Bi2Sb2SeTe5, Te_Bi^{×} center in a sheet, periodic cell with 20 atoms by PBEsol -> height between the outermost atoms 7.407 Å, mean outward shift of the defect site's first shell of neighbours 0.038 Å, largest shift of a host atom 0.454 Å
Bi2Te2S, neutral Te-on-Bi antisite in a sheet, 35-atom cell by PBE -> height between the outermost atoms 7.080 Å, mean outward shift of the defect site's first shell of neighbours -0.040 Å, largest shift of a host atom 0.083 Å
cesium hexafluorobismuthate, slab model of the (11-20) surface, approximately 8 Å thick, with H on the outermost F sites by PBEsol -> height between the outermost atoms 7.845 Å, distance from a replaced site to the nearest atom of the rest of the film 1.773 Å
VS2, neutral S vacancy in a sheet, 36-atom cell by PBEsol -> height between the outermost atoms 3.116 Å, mean outward shift of the defect site's first shell of neighbours 0.396 Å, largest shift of a host atom 0.400 Å
gold, slab model of the (111) surface, approximately 12 Å thick, with Ni on the outermost Au sites by PBEsol (remark: doubtful) -> height between the outermost atoms 8.726 Å
Mo4S3Te5, As_Te center (site 2 of 5) in a sheet, with 10% arsenic by PBEsol -> height between the outermost atoms 10.92 Å, mean distance from the doped site to its 3 nearest neighbours 2.555 Å, change in area per atom -0.672 %
Sb2SeTe2, Br_Se center in a sheet, with 25% bromine and +0.75% equibiaxial strain in the sheet plane by PBEsol -> height between the outermost atoms 7.389 Å, mean distance from the doped site to its 3 nearest neighbours 3.020 Å, change in area per atom 0.000 %
gallium(II) sulfide in P63mc, 2D slab, layer count 3 by PBE+D3(BJ) (remark: doubtful) -> height between the outermost atoms 20.01 Å
tungsten ditelluride, Bi_W center in a sheet, with 8.33% bismuth and -0.75% equibiaxial strain in the sheet plane by PBE -> height between the outermost atoms 3.808 Å, mean distance from the doped site to its 6 nearest neighbours 3.004 Å, change in area per atom 0.000 %
BiSb3Te6, neutral Sb-on-Te antisite (site 2 of 6) in a sheet, 20-atom cell by PBEsol -> height between the outermost atoms 7.462 Å, mean outward shift of the defect site's first shell of neighbours -0.081 Å, largest shift of a host atom 0.118 Å
Br2Ca2CuO2, V_Br^{×} center in a sheet, periodic cell with 28 atoms by PBEsol -> height between the outermost atoms 6.065 Å, mean outward shift of the defect site's first shell of neighbours 0.085 Å, largest shift of a host atom 0.143 Å
coccinite (mercuric iodide), 2D slab, layer count 2 by r2SCAN+D3(BJ) (remark: doubtful) -> height between the outermost atoms 9.943 Å
germanium monosulfide, Sb_Ge center in a sheet, with 12.5% antimony by PBEsol -> height between the outermost atoms 2.547 Å, mean distance from the doped site to its 3 nearest neighbours 2.569 Å, change in area per atom 3.055 %
MoPBr, neutral P vacancy in a sheet, 36-atom cell by PBE -> height between the outermost atoms 3.518 Å, mean outward shift of the defect site's first shell of neighbours 0.079 Å, largest shift of a host atom 0.394 Å
hafnium ditelluride, V_Hf^{×} center in a sheet, periodic cell with 36 atoms by PBEsol -> height between the outermost atoms 3.582 Å, mean outward shift of the defect site's first shell of neighbours -0.036 Å, largest shift of a host atom 0.071 Å
NbScSe2Te2, Sn_Sc center in a sheet, with 16.7% tin by PBE -> height between the outermost atoms 3.828 Å, mean distance from the doped site to its 6 nearest neighbours 2.933 Å, change in area per atom 1.249 %
tin disulfide, S_Sn^{×} center in a sheet, periodic cell with 36 atoms by PBE -> height between the outermost atoms 2.950 Å, mean outward shift of the defect site's first shell of neighbours -0.114 Å, largest shift of a host atom 0.119 Å
HfO3TeZr, V_Hf^{×} center in a sheet, periodic cell with 24 atoms by PBEsol -> height between the outermost atoms 5.936 Å, mean outward shift of the defect site's first shell of neighbours 0.214 Å, largest shift of a host atom 0.274 Å
TiSe2, Sb substituting for Ti in a sheet, under +3% of biaxial strain in its plane, 14.3% Sb by PBEsol -> height between the outermost atoms 3.116 Å, mean distance from the doped site to its 6 nearest neighbours 2.741 Å, change in area per atom 0.000 %
AlGaTe2, Pb_Ga center in a sheet, with 12.5% lead by r2SCAN -> height between the outermost atoms 3.929 Å, mean distance from the doped site to its 4 nearest neighbours 3.002 Å, change in area per atom 1.830 %